Simulation summary

Q: What does r2SCAN meta-GGA give for AgCu2BiF8 in I422?
A: The maximum spin magnetic moment on a single atom is 0.763 μ_B.

Q: What does HSE03 give for HoOF in R-3m?
A: The maximum spin magnetic moment on a single atom is 3.951 μ_B.

Task: estimate the HISS result for a free-standing 2D crystal of Zr2VSe6 in R-3 (1L).
Answer: maximum spin magnetic moment on a single atom 1.187 μ_B

Task: estimate the optB86b-vdW result for Ti2AgAl3 in R-3m (remark: doubtful).
Answer: maximum spin magnetic moment on a single atom 0.175 μ_B

Task: estimate the optPBE-vdW result for Na4FeO3 in Cc.
Answer: maximum spin magnetic moment on a single atom 3.312 μ_B

Task: estimate the DD-RSH-CAM result for a neutral H interstitial defect in KAt in Fm-3m (32 atoms/cell) (remark: doubtful: differences from other cells or methods may come from unequal k-meshes, smearings or other settings).
Answer: maximum spin magnetic moment on a single atom 0.342 μ_B

Q: What does HSE06 hybrid DFT give for NiCo2O4 in Imma?
A: The maximum spin magnetic moment on a single atom is 2.534 μ_B.

Task: estimate the optB88-vdW result for K2MnCl4Br2 in I4/mmm.
Answer: maximum spin magnetic moment on a single atom 2.867 μ_B

Q: What does HSE06 hybrid DFT give for a Co atom occupying a Pd lattice site in Fr2PdBr6 in Fm-3m (site fraction 1/4) (remark: doubtful)?
A: The maximum spin magnetic moment on a single atom is 0.124 μ_B.

Task: estimate the LDA+U result for the KFeMo2O8 (10-10) surface in P-3m1 (film thickness 14.8 Å).
Answer: maximum spin magnetic moment on a single atom 4.176 μ_B

Task: estimate the HLE16 result for a Te atom occupying a Bi lattice site in Cs2AuBi in Cmcm (site fraction 1/8).
Answer: maximum spin magnetic moment on a single atom 0.077 μ_B

Q: What does DFT-LDA give for a neutral vacancy on the Sc sublattice (site 2 of 2) in ScAl2N3 in P3m1 (48 atoms/cell)?
A: The maximum spin magnetic moment on a single atom is 0.649 μ_B.

Task: estimate the vdW-DF2 result for the SrCrF6 (11-20) surface in R-3m (film thickness 7.1 Å).
Answer: maximum spin magnetic moment on a single atom 1.829 μ_B

Q: What does SOGGA give for FeAs2O in Pmc21?
A: The maximum spin magnetic moment on a single atom is 3.105 μ_B.

Q: What does r2SCAN+rVV10 give for Li2CoSnS4 in Pc?
A: The maximum spin magnetic moment on a single atom is 2.409 μ_B.

Task: estimate the DFT (PBEsol) result for a neutral Fe antisite on the Ni site in Sr2FeNiO6 in Fm-3m (40 atoms/cell).
Answer: maximum spin magnetic moment on a single atom 2.527 μ_B